First-principles data

Compound  System  Method  Remark  IAO-derived net atomic charge q(Si) in the ground state [e]
SiO2 on Si(001) (model 3)  Si atom (bonded to 2 O at 1.65 to 1.66 Å and 2 Si at 2.31 to 2.35 Å; 0.7 Å from the defect's centre; 0.9 Å into the Si from the interface) at a regular Si-Si bond with added F (charge -1; 0.4 Å into the Si from the interface) in a stack  HSE06  one small model of the interface; the passivant doesn't stay bonded at the defect; the named bond stays whole, and another breaks  1.03
film of HfO2 on SiO2-covered Si(001)  Si atom (bonded to 1 O at 1.66 Å and 3 Si at 2.33 to 2.43 Å; 5.1 Å from the defect's centre; 0.5 Å into the Si from the Si/SiO2 interface at the channel's upper face) at interstitial H (charge +1; 0.9 Å into the Si from the Si/SiO2 interface at the channel's upper face) in a stack  HSE06  one small model of the interface  0.59